Calculated properties

Task: estimate the PBE result for WMoN2 in P3m1.
Answer: average volume per atom 11.9 A^3/atom

Q: What does PBE give for In substituting for Al (site 2 of 2) in SrCaAl4Si4 in P2/m (12.5% In)?
A: The a is 7.295 angstrom, the lattice constant b is 4.217 angstrom, the length of lattice vector c is 7.316 angstrom, the mean dopant–neighbour distance over the 4 closest atoms is 2.675 angstrom and the ΔV/V (per-atom volumes) is 1.869 %.

Q: What does PBE give for a neutral vacancy on the oxygen sublattice (V_{O}) (10-fold site) in tetragonal Hf3ZrO8 in I-42m (24-atom cell, chemical potentials of the pure elements)?
A: The defect formation energy is 6.08 eV.

Task: estimate the PBEsol result for a (10-10)-oriented surface of trigonal Hg3Zn2CdS3Se3 in P31m (18.5 Å thick).
Answer: VBM depth below vacuum 5.56 eV

Task: estimate the PET-MAD-S 1.6 (machine-learned potential) result for wurtzite SnC.
Answer: average volume per atom 16.1 A^3/atom

Q: What does PET-OMat-S (machine-learned potential) give for a neutral vacancy on the aluminum sublattice (V_{Al}) in orthorhombic GaAlAs2 in Pmc21 (32-atom cell, chemical potentials of the pure elements)?
A: The defect formation energy is 3.65 eV.

Task: estimate the r2SCAN result for a gold-for-palladium substitution (Au_{Pd}) in MgCu2-type BaPd2 (1/16 substitution) (remark: doubtful).
Answer: mean density of states in a window of roughly ±0.4 eV centred on E_F 0.296 states/eV per atom

Q: What does optB86b-vdW give for a sheet of MoWS4?
A: The calculated bandgap energy is 1.72 eV.